Relaxed structures from a DFT study of Be on Ga's site next to Zr on Ga's site in Ga2O3 (C2/m)

They can include metastable forms and reference structures, such as a clean host or a free molecule. Learned potentials proposed many of the starting structures, and made any amorphous part.

A periodic cell (BeGa66O102Zr, charge +1, net moment 1 μB), relaxed in HSE06:
170
Lattice="-3.3664 -4.563 -11.2802 -1.3865 -12.168 5.6401 -10.8923 6.084 -5.6401" pbc="T T T"
Ga -13.56 -1.516 -15.256
Ga -13.566 1.518 -15.264
O -13.098 -4.564 -13.463
O -13.1 -1.515 -13.484
O -13.111 1.509 -13.492
Ga -10.192 -3.024 -12.952
Ga -10.194 0.039 -12.938
O -9.219 -1.498 -12.653
O -9.224 -4.558 -12.645
Ga -13.451 -6.078 -12.304
Ga -13.441 -3.03 -12.336
Ga -13.445 -0.004 -12.327
O -11.546 -3.043 -11.653
O -11.537 -6.084 -11.592
O -5.419 -4.562 -11.631
O -11.545 -0.003 -11.64
O -13.581 -7.57 -10.867
O -7.464 -6.087 -10.923
O -13.582 -4.597 -10.878
O -7.473 -3.049 -10.916
O -13.593 -1.531 -10.916
Ga -11.686 -7.658 -10.279
Ga -11.688 -4.52 -10.278
Ga -11.706 -10.665 -10.228
Ga -5.581 -6.083 -10.218
Ga -5.59 -3.037 -10.223
Ga -11.709 -1.541 -10.221
Ga -11.695 1.446 -10.24
O -9.809 -7.593 -9.891
O -3.658 -6.084 -9.933
O -9.807 -4.588 -9.896
O -9.797 -1.538 -9.915
O -9.784 1.516 -9.896
Ga -8.812 -9.126 -9.626
Ga -8.789 -6.09 -9.608
Ga -8.813 -3.058 -9.618
Ga -8.807 -0.023 -9.615
O -12.043 -12.17 -9.072
O -12.034 -9.123 -9.091
O -5.909 -7.604 -9.068
O -5.916 -4.561 -9.073
O -12.033 -3.069 -9.077
O -5.918 -1.516 -9.072
O -12.04 -0.035 -9.063
O -12.028 2.966 -9.03
O -11.947 -6.09 -8.901
O -8.3 -6.092 -7.851
O -8.359 -12.159 -7.849
O -8.395 -9.101 -7.845
O -8.383 -3.076 -7.839
O -8.362 -0.029 -7.838
Ga -5.458 -13.678 -7.3
Ga -5.452 -10.642 -7.297
Ga -11.549 -9.029 -7.329
Ga -5.458 -7.604 -7.291
Ga -5.47 -4.565 -7.295
Ga -11.564 -3.169 -7.301
Ga -5.453 -1.512 -7.295
Ga -11.581 -0.065 -7.284
Ga -11.572 2.991 -7.234
Be -11.5 -6.077 -7.072
O -10.605 4.552 -7.054
O -4.465 -12.162 -6.997
O -10.611 -10.594 -7.013
O -4.458 -9.125 -7.002
O -10.671 -7.455 -6.983
O -4.464 -6.081 -7.01
O -10.65 -4.727 -7.004
O -4.47 -3.044 -7.019
O -10.614 -1.599 -7.006
O -10.595 1.469 -6.989
Ga -8.693 -13.683 -6.693
Ga -8.695 -10.636 -6.697
Ga -8.742 -7.579 -6.698
Ga -8.737 -4.598 -6.696
Ga -2.569 -3.062 -6.723
Ga -8.701 -1.552 -6.682
Ga -8.682 1.489 -6.668
O -12.845 -6.054 -6.069
O -6.806 -13.692 -6.007
O -6.802 -10.644 -6.011
O -12.929 -9.153 -6.048
O -6.801 -7.609 -6.004
O -6.805 -4.562 -6.002
O -6.802 -1.531 -6.002
O -6.796 1.511 -6.001
O -8.858 -12.166 -5.279
O -8.843 -9.126 -5.294
O -8.821 -6.08 -5.282
O -2.693 -4.556 -5.271
O -8.865 -3.053 -5.271
O -2.766 -1.517 -5.289
O -8.853 -0.011 -5.265
O -8.853 3.045 -5.273
Ga -6.977 -12.161 -4.596
Ga -6.954 -9.114 -4.615
Zr -13.043 -7.577 -4.58
Ga -6.938 -6.088 -4.613
Ga -6.976 -3.058 -4.605
Ga -6.97 -0.006 -4.591
Ga -6.951 3.037 -4.592
O -5.053 -15.215 -4.268
O -5.061 -12.166 -4.272
O -5.045 -9.117 -4.279
O -5.032 -6.085 -4.273
O -5.06 -3.06 -4.272
O -11.182 -1.509 -4.251
O -5.057 0.014 -4.275
O -11.183 1.526 -4.256
O -11.047 -7.613 -4.212
O -11.159 -4.563 -4.233
Ga -4.084 -13.691 -3.981
Ga -4.082 -10.641 -3.993
Ga -4.048 -7.604 -3.98
Ga -10.098 -6.044 -3.956
Ga -4.049 -4.564 -3.979
Ga -10.189 -3.022 -3.958
Ga -4.123 -1.523 -3.982
Ga -10.192 0.009 -3.963
Ga -10.102 -9.181 -3.948
O -7.31 -10.634 -3.442
O -7.304 -7.603 -3.438
O -7.311 -4.576 -3.439
O -7.294 -1.53 -3.428
O -7.305 1.523 -3.437
O -3.594 -13.685 -2.21
O -3.586 -10.634 -2.23
O -9.722 -9.153 -2.172
O -3.589 -7.6 -2.208
O -9.72 -6.083 -2.176
O -3.598 -4.558 -2.203
O -9.729 -3.03 -2.177
O -3.594 -1.52 -2.221
O -3.608 1.522 -2.209
Ga -6.842 -10.645 -1.666
Ga -6.834 -7.608 -1.665
Ga -6.826 -4.568 -1.676
Ga -6.843 -1.519 -1.65
O -5.84 -12.16 -1.385
O -5.842 -9.129 -1.376
O -5.845 -6.087 -1.375
O -5.855 -3.04 -1.361
O -11.972 -4.537 -1.337
Ga -3.909 -12.138 -1.093
Ga -3.927 -9.115 -1.057
Ga -3.94 0.003 -1.052
Ga -10.066 -7.618 -1.033
Ga -3.932 -6.082 -1.047
Ga -10.062 -4.563 -1.038
Ga -3.937 -3.04 -1.047
O -2.031 -9.129 -0.371
O -8.177 -7.61 -0.36
O -2.042 -6.087 -0.357
O -8.175 -4.562 -0.373
O -2.047 -3.046 -0.35
O -4.067 -10.668 0.355
O -4.09 -7.61 0.359
O -10.236 -6.081 0.366
O -4.1 -4.559 0.365
Ga -2.165 -10.577 1.003
Ga -2.202 -7.582 1.046
Ga -2.209 -4.558 1.058
O -6.42 -9.131 1.362
O -6.427 -6.085 1.36
Ga -5.427 -10.648 1.647
Ga -5.439 -7.607 1.653
O -2.53 -9.105 2.201
O -2.552 -6.073 2.212
O -2.529 -12.078 2.264
Ga -2.064 -12.141 4.058

A periodic cell (BeGa66O102Zr), relaxed in HSE06:
170
Lattice="-3.3664 -4.563 -11.2802 -1.3865 -12.168 5.6401 -10.8923 6.084 -5.6401" pbc="T T T"
Ga -13.56 1.521 -15.261
O -13.109 -4.562 -13.456
O -13.112 -1.509 -13.482
O -13.112 1.521 -13.486
Ga -10.206 -3.02 -12.932
Ga -10.196 0.043 -12.936
O -9.229 -4.555 -12.633
O -9.222 -1.496 -12.643
Ga -13.46 -6.102 -12.329
Ga -13.455 -3.018 -12.332
Ga -13.458 0.014 -12.328
O -5.404 -4.563 -11.664
O -11.549 -6.1 -11.63
O -11.558 -3.011 -11.632
O -11.55 0.015 -11.643
O -13.588 -7.59 -10.893
O -7.442 -6.094 -10.932
O -13.668 -4.571 -10.888
O -7.447 -3.034 -10.934
O -13.602 -1.521 -10.905
Ga -5.556 -6.086 -10.25
Ga -5.561 -3.043 -10.25
Ga -11.706 -10.666 -10.226
Ga -11.708 -7.665 -10.172
Ga -11.699 -1.458 -10.249
Ga -11.712 1.553 -10.234
Zr -11.723 -4.63 -10.014
O -9.781 -7.601 -9.91
O -3.653 -6.084 -9.913
O -9.685 -4.569 -9.892
O -9.785 -1.531 -9.899
O -9.798 1.522 -9.902
Ga -8.805 -9.135 -9.622
Ga -8.726 -6.125 -9.593
Ga -8.731 -3.012 -9.604
Ga -8.813 0.005 -9.611
O -12.04 -12.177 -9.07
O -12.036 -9.161 -9.053
O -5.91 -7.605 -9.085
O -5.913 -4.562 -9.091
O -5.926 -1.53 -9.075
O -12.034 0.024 -9.071
O -12.043 3.067 -9.088
O -12.044 -2.939 -8.982
O -12.012 -6.206 -8.878
O -8.363 -12.157 -7.846
O -8.379 -9.105 -7.84
O -8.285 -6.089 -7.832
O -8.371 -3.055 -7.82
O -8.355 -0.006 -7.836
Ga -5.459 -10.646 -7.296
Ga -11.564 -9.021 -7.278
Ga -5.482 -7.601 -7.299
Ga -5.477 -4.561 -7.305
Ga -5.431 -1.511 -7.301
Ga -11.583 -0.019 -7.293
Ga -11.583 3.038 -7.317
Be -11.537 -6.125 -7.202
Ga -11.542 -3.099 -7.19
O -10.671 -4.703 -7.091
O -4.473 -12.173 -7.009
O -10.611 -10.595 -7.003
O -4.475 -9.119 -7.008
O -10.647 -7.469 -6.988
O -4.481 -6.083 -7.014
O -4.47 -3.048 -7.017
O -10.592 -1.539 -6.974
O -10.601 1.512 -7.005
O -10.598 4.56 -7.005
Ga -8.69 -13.683 -6.702
Ga -8.702 -10.63 -6.689
Ga -8.756 -7.581 -6.683
Ga -8.758 -4.594 -6.688
Ga -2.552 -3.037 -6.691
Ga -8.679 -1.524 -6.668
Ga -8.687 1.516 -6.675
O -12.853 -6.085 -6.067
O -6.803 -13.688 -6.015
O -6.811 -10.642 -6.008
O -12.934 -9.12 -6.008
O -6.82 -7.603 -6
O -6.81 -4.555 -6
O -6.789 -1.519 -6.004
O -6.79 1.513 -5.999
O -8.861 -12.164 -5.274
O -8.867 -9.119 -5.274
O -8.851 -6.068 -5.271
O -2.713 -4.563 -5.278
O -8.864 -3.048 -5.277
O -2.696 -1.515 -5.297
O -8.844 0 -5.26
O -8.845 3.038 -5.269
Ga -13.066 -7.575 -4.655
Ga -6.99 -12.17 -4.596
Ga -6.99 -9.105 -4.602
Ga -6.966 -6.075 -4.603
Ga -6.955 -3.05 -4.606
Ga -6.948 -0.003 -4.588
Ga -6.952 3.034 -4.59
O -5.044 -15.214 -4.285
O -5.08 -12.186 -4.284
O -5.078 -9.097 -4.279
O -5.049 -6.076 -4.271
O -11.166 -4.549 -4.276
O -5.038 -3.035 -4.272
O -5.035 -0.002 -4.272
O -11.179 1.518 -4.257
O -11.174 -7.609 -4.242
O -11.181 -1.518 -4.242
Ga -4.069 -13.691 -3.988
Ga -4.165 -10.641 -3.98
Ga -10.196 -9.129 -3.965
Ga -4.065 -7.594 -3.976
Ga -10.2 -6.082 -3.987
Ga -4.059 -4.558 -3.982
Ga -10.186 -3.036 -3.962
Ga -4.034 -1.519 -4
Ga -10.188 0.001 -3.964
Ga -10.194 3.043 -3.981
O -7.292 -10.642 -3.436
O -7.314 -7.591 -3.432
O -7.295 -4.556 -3.43
O -7.3 -1.526 -3.434
O -7.294 1.518 -3.427
O -3.615 -13.704 -2.223
O -3.589 -10.627 -2.243
O -9.731 -9.135 -2.193
O -3.608 -7.602 -2.204
O -9.738 -6.084 -2.205
O -3.598 -4.566 -2.207
O -9.73 -3.046 -2.189
O -3.603 -1.519 -2.216
O -3.608 1.523 -2.218
Ga -6.828 -10.656 -1.656
Ga -6.839 -7.604 -1.663
Ga -6.838 -4.562 -1.656
Ga -6.832 -1.524 -1.662
O -5.816 -12.164 -1.386
O -5.849 -9.126 -1.377
O -5.851 -6.084 -1.368
O -11.982 -4.563 -1.368
O -5.847 -3.042 -1.365
Ga -3.842 -12.167 -1.081
Ga -3.925 -3.044 -1.057
Ga -3.931 0 -1.066
Ga -3.935 -9.126 -1.05
Ga -10.071 -7.608 -1.048
Ga -3.935 -6.085 -1.043
Ga -10.068 -4.576 -1.04
O -8.182 -7.61 -0.361
O -2.04 -6.091 -0.36
O -8.18 -4.568 -0.35
O -2.033 -3.049 -0.374
O -2.045 -9.121 -0.343
O -4.081 -10.651 0.336
O -4.095 -7.607 0.364
O -10.231 -6.083 0.369
O -4.093 -4.567 0.363
Ga -2.177 -10.673 0.996
Ga -2.2 -4.566 1.042
Ga -2.209 -7.612 1.061
O -6.422 -9.135 1.365
O -6.425 -6.091 1.366
Ga -5.421 -10.653 1.636
Ga -5.441 -7.611 1.656
O -2.529 -12.164 2.184
O -2.543 -9.143 2.197
O -2.547 -6.083 2.209
Ga -2.074 -12.172 3.958
Ga -2.092 -9.136 3.968

A periodic cell (BeGa66O102Zr, charge +1, net moment 1 μB), relaxed in DD-r2SCAN (26.5% exact exchange):
170
Lattice="-3.3153 -4.5262 -11.2031 -1.3831 -12.0698 5.6015 -10.7797 6.0349 -5.6015" pbc="T T T"
Ga -13.407 1.504 -15.16
O -12.942 -4.527 -13.373
O -12.945 -1.503 -13.393
O -12.956 1.496 -13.402
Ga -10.077 -2.999 -12.865
Ga -10.08 0.038 -12.851
O -9.113 -4.522 -12.562
O -9.108 -1.486 -12.57
Ga -13.29 -3.006 -12.252
Ga -13.299 -6.029 -12.221
Ga -13.295 -0.005 -12.242
O -11.413 -3.018 -11.572
O -11.412 -0.005 -11.558
O -11.406 -6.035 -11.51
O -5.345 -4.525 -11.549
O -7.378 -6.037 -10.854
O -13.435 -7.51 -10.797
O -13.437 -4.558 -10.809
O -7.386 -3.023 -10.847
O -13.448 -1.519 -10.846
Ga -11.579 -10.58 -10.159
Ga -11.559 -7.598 -10.211
Ga -5.512 -6.034 -10.15
Ga -11.561 -4.481 -10.211
Ga -5.521 -3.012 -10.155
Ga -11.581 -1.529 -10.153
Ga -11.567 1.432 -10.172
O -3.608 -6.036 -9.865
O -9.701 -7.531 -9.819
O -9.7 -4.551 -9.824
O -9.689 -1.526 -9.846
O -9.674 1.505 -9.826
Ga -8.707 -9.052 -9.561
Ga -8.707 -3.034 -9.552
Ga -8.702 -0.023 -9.55
Ga -8.683 -6.041 -9.542
O -11.922 -12.073 -9.011
O -11.912 -9.051 -9.028
O -5.845 -7.543 -9.008
O -5.853 -4.525 -9.012
O -11.911 -3.043 -9.015
O -5.854 -1.504 -9.011
O -11.917 -0.035 -9.001
O -11.911 2.931 -8.963
O -11.827 -6.041 -8.845
O -8.257 -12.061 -7.797
O -8.291 -9.028 -7.793
O -8.198 -6.042 -7.798
O -8.278 -3.05 -7.787
O -8.259 -0.028 -7.786
Ga -5.398 -13.565 -7.252
Ga -11.43 -8.957 -7.279
Ga -11.445 -3.141 -7.253
Ga -5.392 -10.556 -7.25
Ga -5.398 -7.542 -7.244
Ga -5.41 -4.528 -7.248
Ga -5.392 -1.5 -7.247
Ga -11.463 -0.065 -7.236
Ga -11.453 2.965 -7.183
O -4.407 -12.063 -6.953
O -10.495 -10.51 -6.969
O -4.401 -9.052 -6.958
Be -11.376 -6.025 -7.018
O -4.408 -6.032 -6.967
O -10.529 -4.682 -6.956
O -4.413 -3.019 -6.977
O -10.497 -1.584 -6.962
O -10.491 4.517 -7.014
O -10.553 -7.4 -6.934
O -10.479 1.456 -6.943
Ga -8.598 -10.551 -6.652
Ga -8.643 -7.518 -6.651
Ga -8.636 -4.559 -6.65
Ga -2.53 -3.038 -6.678
Ga -8.597 -13.573 -6.648
Ga -8.604 -1.538 -6.637
Ga -8.585 1.477 -6.622
O -6.728 -13.581 -5.964
O -6.723 -10.559 -5.968
O -12.794 -9.086 -6.003
O -6.722 -7.548 -5.961
O -12.714 -5.997 -6.024
O -6.726 -4.524 -5.958
O -6.723 -1.517 -5.958
O -6.717 1.499 -5.957
O -8.749 -9.054 -5.264
O -8.727 -6.031 -5.25
O -2.736 -1.504 -5.261
O -8.767 -12.068 -5.248
O -2.661 -4.521 -5.24
O -8.772 -3.027 -5.239
O -8.761 -0.012 -5.234
O -8.763 3.021 -5.241
Ga -6.904 -12.063 -4.567
Ga -6.88 -9.04 -4.585
Ga -6.864 -6.039 -4.583
Ga -6.903 -3.033 -4.574
Ga -6.896 -0.005 -4.561
Ga -6.879 3.012 -4.563
Zr -12.909 -7.517 -4.54
O -5.001 -15.094 -4.238
O -5.008 -12.068 -4.242
O -4.992 -9.042 -4.249
O -10.923 -7.551 -4.177
O -4.979 -6.036 -4.242
O -11.046 -4.527 -4.199
O -5.007 -3.037 -4.241
O -11.07 -1.496 -4.22
O -5.004 0.016 -4.244
O -11.072 1.513 -4.226
Ga -4.035 -13.582 -3.956
Ga -4.033 -10.554 -3.968
Ga -3.997 -7.543 -3.953
Ga -3.997 -4.528 -3.953
Ga -4.074 -1.51 -3.957
Ga -9.987 -9.109 -3.92
Ga -9.982 -5.992 -3.926
Ga -10.079 -2.997 -3.932
Ga -10.083 0.009 -3.937
Ga -10.085 3.022 -3.949
O -7.243 -10.548 -3.419
O -7.238 -7.542 -3.415
O -7.244 -4.539 -3.415
O -7.225 -1.517 -3.405
O -7.238 1.51 -3.414
O -3.546 -13.574 -2.198
O -3.539 -10.547 -2.219
O -9.615 -9.079 -2.156
O -3.543 -7.538 -2.194
O -9.613 -6.032 -2.159
O -3.554 -4.522 -2.189
O -9.623 -3.005 -2.164
O -3.548 -1.508 -2.21
O -3.563 1.51 -2.196
Ga -6.778 -10.559 -1.656
Ga -6.772 -7.547 -1.655
Ga -6.763 -4.532 -1.665
Ga -6.781 -1.507 -1.64
O -5.778 -12.061 -1.381
O -5.781 -9.055 -1.371
O -5.785 -6.039 -1.369
O -5.796 -3.016 -1.355
O -11.853 -4.498 -1.329
Ga -3.867 -12.039 -1.087
Ga -3.886 -9.041 -1.051
Ga -9.967 -7.556 -1.026
Ga -3.891 -6.032 -1.04
Ga -9.963 -4.524 -1.03
Ga -3.896 -3.015 -1.042
Ga -3.899 0.003 -1.046
O -2.007 -9.051 -0.366
O -8.096 -7.548 -0.354
O -2.019 -6.036 -0.352
O -8.094 -4.526 -0.366
O -2.025 -3.021 -0.345
O -4.032 -10.579 0.346
O -4.054 -7.547 0.352
O -10.142 -6.033 0.36
O -4.064 -4.521 0.357
Ga -2.147 -10.488 0.996
Ga -2.183 -7.519 1.036
Ga -2.191 -4.522 1.048
O -6.364 -9.057 1.354
O -6.37 -6.035 1.353
Ga -5.372 -10.561 1.635
Ga -5.384 -7.544 1.641
O -2.517 -9.028 2.186
O -2.54 -6.024 2.195
O -2.52 -11.969 2.252
Ga -2.054 -12.04 4.031

A periodic cell (BeGa66O102Zr), relaxed in DD-r2SCAN (26.5% exact exchange):
170
Lattice="-3.3153 -4.5262 -11.2031 -1.3831 -12.0698 5.6015 -10.7797 6.0349 -5.6015" pbc="T T T"
Ga -13.4 1.507 -15.155
O -12.953 -4.526 -13.362
O -12.957 -1.499 -13.388
O -12.958 1.507 -13.393
Ga -10.093 -2.997 -12.841
Ga -10.083 0.042 -12.846
O -9.111 -1.485 -12.557
O -9.119 -4.519 -12.548
Ga -13.309 -6.053 -12.242
Ga -13.305 -2.995 -12.244
Ga -13.308 0.013 -12.242
O -5.33 -4.527 -11.58
O -11.419 0.015 -11.559
O -11.419 -6.057 -11.543
O -11.427 -2.985 -11.545
O -7.354 -6.046 -10.862
O -7.358 -3.009 -10.864
O -13.445 -7.533 -10.822
O -13.527 -4.533 -10.817
O -13.458 -1.507 -10.832
Ga -11.579 -10.583 -10.155
Ga -5.487 -6.037 -10.181
Ga -5.491 -3.019 -10.181
Ga -11.572 -1.443 -10.176
Ga -11.586 1.543 -10.164
Ga -11.58 -7.608 -10.103
Zr -11.595 -4.59 -9.931
O -9.672 -7.54 -9.836
O -3.603 -6.036 -9.841
O -9.566 -4.532 -9.821
O -9.677 -1.518 -9.826
O -9.691 1.511 -9.83
Ga -8.699 -9.063 -9.553
Ga -8.616 -6.078 -9.524
Ga -8.621 -2.985 -9.535
Ga -8.708 0.007 -9.543
O -11.919 -12.081 -9.006
O -11.915 -9.092 -8.99
O -5.847 -7.544 -9.022
O -5.851 -4.526 -9.028
O -5.863 -1.519 -9.011
O -11.912 0.028 -9.007
O -11.923 3.043 -9.024
O -11.928 -2.898 -8.912
O -11.899 -6.173 -8.814
O -8.262 -12.06 -7.791
O -8.276 -9.033 -7.785
O -8.184 -6.04 -7.775
O -8.268 -3.029 -7.764
O -8.253 -0.004 -7.781
Ga -5.419 -4.525 -7.255
Ga -11.465 3.014 -7.266
Ga -5.4 -10.56 -7.245
Ga -11.447 -8.95 -7.229
Ga -5.424 -7.54 -7.249
Be -11.422 -6.08 -7.15
Ga -5.371 -1.499 -7.25
Ga -11.466 -0.016 -7.242
O -10.555 -4.66 -7.055
Ga -11.423 -3.066 -7.136
O -4.416 -12.075 -6.963
O -10.497 -10.511 -6.956
O -4.419 -9.045 -6.962
O -4.426 -6.034 -6.967
O -4.414 -3.025 -6.97
O -10.486 1.502 -6.958
O -10.483 4.523 -6.959
O -10.529 -7.415 -6.938
O -10.476 -1.521 -6.925
Ga -8.595 -13.574 -6.655
Ga -8.607 -10.546 -6.641
Ga -8.656 -7.521 -6.635
Ga -8.659 -4.556 -6.641
Ga -2.515 -3.015 -6.643
Ga -8.582 -1.509 -6.62
Ga -8.591 1.505 -6.627
O -6.726 -13.578 -5.969
O -6.733 -10.557 -5.961
O -12.8 -9.048 -5.963
O -6.743 -7.542 -5.953
O -12.721 -6.036 -6.019
O -6.733 -4.518 -5.954
O -6.711 -1.506 -5.957
O -6.713 1.501 -5.952
O -2.664 -1.503 -5.263
O -8.771 -12.066 -5.24
O -8.777 -9.046 -5.239
O -8.761 -6.018 -5.237
O -2.681 -4.526 -5.244
O -8.775 -3.024 -5.244
O -8.753 0 -5.225
O -8.754 3.013 -5.235
Ga -6.918 -12.073 -4.564
Ga -6.919 -9.033 -4.568
Ga -12.937 -7.514 -4.621
Ga -6.894 -6.026 -4.569
Ga -6.883 -3.025 -4.573
Ga -6.876 -0.003 -4.554
Ga -6.88 3.008 -4.557
O -4.991 -15.094 -4.252
O -5.027 -12.09 -4.25
O -5.027 -9.022 -4.246
O -11.065 -7.547 -4.208
O -4.998 -6.027 -4.238
O -11.056 -4.512 -4.246
O -4.986 -3.01 -4.239
O -11.07 -1.506 -4.209
O -4.982 -0.002 -4.239
O -11.068 1.505 -4.223
Ga -4.018 -13.583 -3.959
Ga -4.12 -10.555 -3.953
Ga -10.093 -6.032 -3.958
Ga -4.01 -4.521 -3.954
Ga -3.984 -1.507 -3.971
Ga -10.086 3.017 -3.952
Ga -10.088 -9.054 -3.936
Ga -4.016 -7.532 -3.947
Ga -10.077 -3.012 -3.932
Ga -10.08 0 -3.934
O -7.224 -10.557 -3.41
O -7.248 -7.53 -3.406
O -7.229 -4.519 -3.405
O -7.234 -1.514 -3.408
O -7.227 1.505 -3.4
O -3.572 -13.596 -2.207
O -3.543 -10.54 -2.23
O -9.627 -9.061 -2.177
O -3.564 -7.54 -2.188
O -9.634 -6.035 -2.189
O -3.552 -4.529 -2.192
O -9.626 -3.022 -2.172
O -3.557 -1.507 -2.2
O -3.562 1.51 -2.202
Ga -6.776 -7.543 -1.65
Ga -6.766 -10.57 -1.643
Ga -6.775 -4.525 -1.643
Ga -6.771 -1.513 -1.648
O -5.756 -12.066 -1.379
O -5.789 -9.052 -1.369
O -5.791 -6.035 -1.36
O -11.864 -4.527 -1.361
O -5.787 -3.017 -1.357
Ga -3.804 -12.07 -1.074
Ga -3.891 0 -1.056
Ga -3.894 -9.052 -1.042
Ga -9.972 -7.547 -1.039
Ga -3.894 -6.035 -1.034
Ga -9.97 -4.539 -1.03
Ga -3.885 -3.02 -1.048
O -8.101 -7.549 -0.353
O -2.017 -6.042 -0.352
O -2.01 -3.026 -0.366
O -2.024 -9.045 -0.336
O -8.099 -4.533 -0.343
O -4.045 -10.566 0.33
O -4.06 -7.546 0.359
O -10.138 -6.036 0.364
O -4.057 -4.53 0.358
Ga -2.161 -10.586 0.991
Ga -2.182 -4.53 1.035
Ga -2.192 -7.55 1.055
O -6.365 -9.062 1.359
O -6.368 -6.043 1.361
Ga -5.366 -10.568 1.626
Ga -5.387 -7.551 1.647
O -2.517 -12.066 2.17
O -2.532 -9.07 2.184
O -2.535 -6.034 2.195
Ga -2.066 -12.073 3.932
Ga -2.083 -9.062 3.942

A periodic cell (BeGa66O102Zr, charge +1, net moment 1 μB), relaxed in r2SCAN:
170
Lattice="-3.3555 -4.5596 -11.2827 -1.3864 -12.1589 5.6413 -10.8701 6.0794 -5.6413" pbc="T T T"
Ga -13.523 -1.516 -15.255
Ga -13.529 1.516 -15.264
O -13.048 -4.561 -13.466
O -13.051 -1.516 -13.486
O -13.064 1.507 -13.495
Ga -10.177 -3.025 -12.953
Ga -10.174 0.035 -12.947
O -9.198 -4.557 -12.657
O -9.195 -1.5 -12.662
Ga -13.414 -6.073 -12.305
Ga -13.403 -3.031 -12.334
Ga -13.412 -0.006 -12.33
O -11.51 -6.08 -11.585
O -5.4 -4.558 -11.628
O -11.516 -3.044 -11.643
O -11.514 -0.006 -11.639
O -13.554 -7.563 -10.873
O -7.447 -6.082 -10.935
O -13.556 -4.593 -10.884
O -7.455 -3.045 -10.927
O -13.567 -1.529 -10.924
Ga -11.679 -10.651 -10.233
Ga -11.665 -7.631 -10.247
Ga -5.567 -6.079 -10.221
Ga -11.667 -4.537 -10.248
Ga -5.576 -3.035 -10.226
Ga -11.681 -1.545 -10.227
Ga -11.668 1.444 -10.244
O -9.78 -7.59 -9.897
O -3.647 -6.081 -9.934
O -9.779 -4.58 -9.902
O -9.774 -1.536 -9.912
O -9.761 1.517 -9.894
Ga -8.784 -9.121 -9.628
Ga -8.764 -6.085 -9.612
Ga -8.784 -3.053 -9.619
Ga -8.781 -0.021 -9.615
O -12.033 -12.159 -9.077
O -12.027 -9.118 -9.088
O -5.91 -7.599 -9.071
O -5.919 -4.559 -9.076
O -12.025 -3.064 -9.075
O -5.921 -1.515 -9.074
O -12.028 -0.036 -9.067
O -12.018 2.956 -9.029
O -11.934 -6.083 -8.89
O -8.321 -12.152 -7.852
O -8.269 -6.086 -7.855
O -8.357 -9.096 -7.849
O -8.346 -3.072 -7.842
O -8.323 -0.026 -7.84
Ga -5.448 -13.665 -7.305
Ga -5.44 -10.634 -7.302
Ga -11.531 -9.031 -7.33
Ga -5.446 -7.599 -7.297
Ga -5.459 -4.562 -7.301
Ga -11.544 -3.158 -7.305
Ga -5.442 -1.51 -7.299
Ga -11.561 -0.063 -7.291
Ga -11.55 2.988 -7.236
Be -11.505 -6.075 -7.132
O -10.579 4.551 -7.072
O -4.448 -12.152 -7.003
O -10.584 -10.592 -7.019
O -4.44 -9.119 -7.008
O -10.651 -7.451 -7.002
O -4.45 -6.077 -7.019
O -10.631 -4.724 -7.023
O -4.456 -3.041 -7.028
O -10.586 -1.594 -7.011
O -10.568 1.468 -6.996
Ga -8.672 -13.675 -6.696
Ga -8.672 -10.63 -6.702
Ga -8.72 -7.575 -6.705
Ga -8.713 -4.592 -6.701
Ga -2.558 -3.061 -6.722
Ga -8.678 -1.547 -6.685
Ga -8.66 1.49 -6.669
O -12.825 -6.048 -6.075
O -6.786 -13.681 -6.004
O -6.782 -10.636 -6.008
O -12.899 -9.153 -6.042
O -6.783 -7.603 -6.003
O -6.786 -4.559 -5.999
O -6.783 -1.53 -5.997
O -6.776 1.51 -5.996
O -8.841 -12.157 -5.288
O -8.827 -9.118 -5.307
O -8.806 -6.075 -5.296
O -2.689 -4.554 -5.278
O -8.85 -3.053 -5.281
O -2.764 -1.518 -5.3
O -8.836 -0.012 -5.272
O -8.837 3.043 -5.281
Ga -6.964 -12.153 -4.597
Ga -6.94 -9.107 -4.618
Zr -13.015 -7.567 -4.567
Ga -6.923 -6.083 -4.615
Ga -6.963 -3.056 -4.603
Ga -6.956 -0.005 -4.589
Ga -6.938 3.035 -4.592
O -5.045 -15.205 -4.266
O -5.054 -12.157 -4.268
O -5.037 -9.109 -4.275
O -5.023 -6.081 -4.27
O -5.052 -3.06 -4.269
O -5.048 0.014 -4.273
O -11.161 1.524 -4.253
O -11.013 -7.606 -4.219
O -11.134 -4.559 -4.243
O -11.16 -1.506 -4.247
Ga -4.072 -13.681 -3.981
Ga -4.071 -10.633 -3.992
Ga -4.033 -7.599 -3.978
Ga -10.066 -6.036 -3.956
Ga -4.034 -4.562 -3.978
Ga -10.162 -3.018 -3.955
Ga -4.11 -1.523 -3.984
Ga -10.164 0.01 -3.96
Ga -10.069 -9.176 -3.947
O -7.315 -10.624 -3.444
O -7.309 -7.597 -3.442
O -7.316 -4.574 -3.439
O -7.297 -1.53 -3.428
O -7.307 1.522 -3.436
O -3.569 -13.677 -2.213
O -3.563 -10.624 -2.233
O -9.685 -9.143 -2.172
O -3.565 -7.594 -2.208
O -9.685 -6.075 -2.176
O -3.572 -4.555 -2.205
O -9.691 -3.027 -2.178
O -3.565 -1.519 -2.226
O -3.581 1.52 -2.211
Ga -6.833 -10.637 -1.67
Ga -6.827 -7.601 -1.671
Ga -6.823 -4.563 -1.675
Ga -6.838 -1.519 -1.65
O -5.823 -12.15 -1.392
O -5.829 -9.121 -1.384
O -5.833 -6.082 -1.382
O -5.841 -3.038 -1.371
O -11.942 -4.529 -1.343
Ga -3.894 -12.131 -1.094
Ga -3.92 -9.106 -1.058
Ga -3.928 -3.037 -1.051
Ga -3.93 0.001 -1.056
Ga -10.045 -7.609 -1.034
Ga -3.924 -6.076 -1.049
Ga -10.035 -4.555 -1.032
O -2.023 -9.117 -0.367
O -8.158 -7.603 -0.356
O -2.033 -6.081 -0.353
O -8.157 -4.556 -0.359
O -2.04 -3.043 -0.345
O -4.063 -10.656 0.348
O -4.085 -7.603 0.353
O -10.221 -6.077 0.36
O -4.093 -4.556 0.356
Ga -2.163 -10.568 0.999
Ga -2.198 -7.574 1.046
Ga -2.205 -4.555 1.057
O -6.411 -9.124 1.365
O -6.416 -6.081 1.366
Ga -5.413 -10.64 1.649
Ga -5.424 -7.602 1.655
O -2.539 -9.097 2.2
O -2.565 -6.068 2.212
O -2.538 -12.055 2.269
Ga -2.062 -12.126 4.061
